First-principles data

r²SCAN+rVV10 gives trigonal Cl6LaSnTl [P3, no. 143] a V/N of 26.0 Å³/atom. r²SCAN gives delafossite YCuO2 [R-3m] (temperature: 300, grain: 20) a κ_L along the highest-κ direction at 300 K (r2SCAN, BTE) of 23.61 W/(m K), an average LTC at 300 K excluding isotope scattering, from r2SCAN Boltzmann transport calculations of 20.38 W/(m K), a four-phonon scattering fraction for heat-carrying modes at 300 K from the Boltzmann transport equation with r2SCAN of 17 % and a phonon MFP at 50% of cumulative κ_L at 300 K from the Boltzmann transport equation with r2SCAN of 133.3 nm. DD-r²SCANH with spin-orbit coupling gives FeOCl-type INZr an E_g^dir − E_g (DD-r2SCANH) of 0.00 eV. G0W0 with spin-orbit coupling predicts that demicheleite-(Cl) (BiClS) has a calculated bandgap of 2.17 eV. Measurements on BiClS (Pnma) find a band gap of 1.89 eV (SbSI type). PBEsol predicts that trigonal Al2GaPt2 [P-3m1, no. 164] has a ρ(300 K) for 8 nm × 8 nm wire of 20.4 μΩ·cm. r²SCAN predicts that cubic In2Pd [Fm-3m, no. 225] has an E_form of -0.48 eV per atom. r²SCAN gives rhombohedral GeLi4Si [R3m, no. 160] an E_form of -0.29 eV per atom. the Bethe-Salpeter equation (on r²SCAN's bands) gives trigonal As2O6Pb [P-31m, no. 162] a BSE-calculated electron–hole binding energy of the lowest-lying spin-singlet exciton of 0.270 eV and an E(first bright exciton) − E(S_1) of 0.000 meV. r²SCAN predicts that 3R-NbSe2 (wavelength: 633, thickness: 10) has a b* color value (+ yellow, − blue) of -11, a C* of 11, an integrated solar absorptance A_sol of an optically flat surface of 67 %, a T_vis (10 nm film) of 51 % and a width of the energy window where the principal components of Re ε differ in sign of 0.02 eV. r²SCAN gives monoclinic BiO6SbSr2 [P21/c, no. 14] (temperature: 300) a κ_L along the highest-κ direction at 300 K (r2SCAN, BTE) of 1.94 W/(m K), an average LTC at 300 K excluding isotope scattering, from r2SCAN Boltzmann transport calculations of 1.86 W/(m K), a mean phonon Γ/ω (r2SCAN, 300 K) of 5.0 %, a r2SCAN coherence fraction κ_C/(κ_P + κ_C) at 300 K of 28 %, a four-phonon scattering fraction for heat-carrying modes at 300 K from the Boltzmann transport equation with r2SCAN of 14 % and a phonon MFP at 50% of cumulative κ_L at 300 K from the Boltzmann transport equation with r2SCAN of 3.8 nm. r²SCAN+rVV10 gives orthorhombic CsHgTe3Y [Cmcm, no. 63] a minimum optical phonon frequency at q = 0 of 28 1/cm and a maximum phonon frequency ω_max at Γ (with NAC) of 182 1/cm. r²SCAN+rVV10 predicts that Be7P2Se4 [P63/mmc] has a calculated Kane energy parameter of the lowest vertical band-to-band transition of 0.08 eV. HSE06 gives monoclinic AuCl2Cu [C2/c, no. 15] a calculated bandgap of 2.49 eV. r²SCAN predicts that trigonal MoNiP8 [P-31c, no. 163] has a width of the energy window where the principal components of Re ε differ in sign of 0.00 eV, a C* of 2, a lightness in CIE L*a*b* colour space of 76, an a* (+ red, − green) of 1, a b* color value (+ yellow, − blue) of 1 and an integrated solar absorptance A_sol of an optically flat surface of 48 %. r²SCAN gives tetragonal B2Cu2O6Sr [I-42m, no. 121] a density of 4.08 g/cm^3, a formation energy with respect to competing phases of 35 meV/atom and an E_coh of 5.65 eV per atom. Experiment gives it a density of 4.1 g/cm³ (tetragonal). HSE06 predicts that Cs2GeBrCl3 [Aem2] has a calculated direct band gap of 2.33 eV.